Computed values

With PET-MAD-S 1.6 (machine-learned potential), we obtain for WPd2 (Immm) (+3% biaxial strain in the (001) plane) an energy relative to the unstrained structure of 36.81 meV per atom and an avg. in-plane stress (+ = tension) of 12.52 GPa.

With DFT-PBEsol, we obtain for CaAsN (P21/m, No. 11) a volume per atom of 18.0 A^3/atom.